Crystal, Symmetry, Case, Functional, Remark, Isotropic ¹³C hyperfine coupling constant [MHz], "Dipolar part of the ¹³C hyperfine interaction, (A∥ − A_iso)/2 [MHz]"
4H-SiC, P63mc, "Mg on Si's site next to Sc on Si's site, 4H polytype, charge +1, spin 2, on the hexagonal site of Si and the quasi-cubic site of Si, about Cs symmetry, nucleus: C with 3 Si at 1.85 to 1.86 Å and 1 Mg at 2.15 Å, 6.63 Å from the atom with the most spin", r2SCAN on HSE06 geometries, the ground state is unsure; in a test radical the isotropic part was over 25% off the all-electron value, 15.3, 8.82